First-principles data

Q: What does r2SCAN+rVV10 give for cubic Cs$_{2}$NaZrBr$_{6}$ (#225)?
A: The conduction-band density-of-states effective mass is 5.9 mₑ, the effective DOS N$_{c}$ (T = 300 K) is 3.6e+20 cm⁻³, the energy offset of the next same-spin conduction band is 0.00 eV, the hole mass is 6.2 mₑ, the density of states effective mass of holes is 5.2 mₑ and the 300 K effective density of valence-band states N$_{V}$ is 3e+20 cm⁻³.

Q: What does r2SCAN+rVV10 give for C10H11N3O2 (P-1)?
A: The conduction-band density-of-states effective mass is 9.3 mₑ, the effective DOS N$_{c}$ (T = 300 K) is 7.1e+20 cm⁻³, the gap to the next-higher conduction band is 0.13 eV, the hole mass is 2.6 mₑ, the density of states effective mass of holes is 3.3 mₑ and the 300 K effective density of valence-band states N$_{V}$ is 1.5e+20 cm⁻³.

Q: What does r2SCAN+rVV10 give for Cs2SnS14 (P21/c)?
A: The conduction-band density-of-states effective mass is 2.0 mₑ, the effective DOS N$_{c}$ (T = 300 K) is 6.9e+19 cm⁻³, the gap to the next-higher conduction band is 0.00 eV, the hole mass is 9.1 mₑ, the density of states effective mass of holes is 8.9 mₑ and the 300 K effective density of valence-band states N$_{V}$ is 6.7e+20 cm⁻³.

Task: estimate the r2SCAN+rVV10 result for CdGa4Sb4S (R3m).
Answer: conduction-band density-of-states effective mass 0.059 mₑ, effective DOS N$_{c}$ (T = 300 K) 3.6e+17 cm⁻³, gap to the next-higher conduction band 0.36 eV, hole mass 0.40 mₑ, density of states effective mass of holes 0.93 mₑ and 300 K effective density of valence-band states N$_{V}$ 2.2e+19 cm⁻³

Task: estimate the r²SCAN result for orthorhombic CuInHfTe$_{2}$S (#63).
Answer: conduction-band density-of-states effective mass 0.35 mₑ, effective DOS N$_{c}$ (T = 300 K) 5.2e+18 cm⁻³, gap to the next-higher conduction band 0.15 eV, hole mass 0.27 mₑ, density of states effective mass of holes 0.61 mₑ and 300 K effective density of valence-band states N$_{V}$ 1.2e+19 cm⁻³

Q: What does r2SCAN+U give for monoclinic Li$_{4}$PbNiO$_{6}$ (#5)?
A: The conduction-band density-of-states effective mass is 2.0 mₑ, the effective DOS N$_{c}$ (T = 300 K) is 7.3e+19 cm⁻³, the gap to the next-higher conduction band is 0.34 eV, the hole mass is 2.5 mₑ, the density of states effective mass of holes is 4.5 mₑ and the 300 K effective density of valence-band states N$_{V}$ is 2.4e+20 cm⁻³.

Task: estimate the r2SCAN+U+rVV10 result for rhombohedral Cd$_{3}$MnCl$_{8}$ (#166).
Answer: conduction-band density-of-states effective mass 0.40 mₑ, effective DOS N$_{c}$ (T = 300 K) 6.5e+18 cm⁻³, energy offset of the next same-spin conduction band 0.57 eV, hole mass 2.6 mₑ, density of states effective mass of holes 3.4 mₑ and 300 K effective density of valence-band states N$_{V}$ 1.6e+20 cm⁻³

Task: estimate the r2SCAN+U result for Sr2CrMoO6 (C2/m).
Answer: conduction-band density-of-states effective mass 3.9 mₑ, effective DOS N$_{c}$ (T = 300 K) 1.9e+20 cm⁻³, energy offset of the next same-spin conduction band 0.00 eV, hole mass 1.7 mₑ, density of states effective mass of holes 3.2 mₑ and 300 K effective density of valence-band states N$_{V}$ 1.4e+20 cm⁻³